* amorphous multicomponent oxide with In, Ga and Zn cations in a mole ratio of 5:1:6, O atom (bonded to 3 In and 1 Zn; to 2 In and 2 Zn without the defect; 2.06 Å from the defect) at an O vacancy holding one H (charge -1; as H on metal; the missing O was bonded to 1 In, 1 Ga and 1 Zn; nearest metals Ga at 1.6 Å, In at 2.2 Å, Zn at 2.9 Å, In at 3.3 Å and In at 3.5 Å): r2SCAN (remark: such values missed their lab check; a learned potential made the glass; it may ionize in a larger cell; metals trap two of the electrons, and in HSE06 such forms are almost never as stable as charge +1) ¹⁷O quadrupolar coupling constant C_Q -1.60 MHz, quadrupole asymmetry parameter η 0.39